DFT results

DFT (PBEsol) run on rhenium ditelluride (ReTe2), isolated sheet finished: electron work function = 3.8 eV